Calculated properties

Crystal & Case & Functional & Remark & Length of the breaking Mo-N bond in the transition state [angstrom] & Rigid-slab imaginary frequency at the first-order saddle point, given as a positive number [cm^-1] & q$_{ads}$(TS), net Bader charge [e] & ΔZPE‡ (forward) [eV] \\
\hline
(CH$_3$)$_3$CN elimination from Mo((CH$_3$)$_3$CN)2(N(CH$_3$)$_2$)2* to Mo((CH$_3$)$_3$CN)(N(CH$_3$)$_2$)2* + (CH$_3$)$_3$CN* on Mo(321) with a CO precoverage of 5.4 per nm² & 1.67 nm² cell & rev-vdW-DF2 & the barrier may be far too high, as the path may not begin at the reactant's lowest pose; the layer rearranges into a higher form than its reference, and a lower one may exist & 2.59 & 64 & -1.64 & -0.02 \\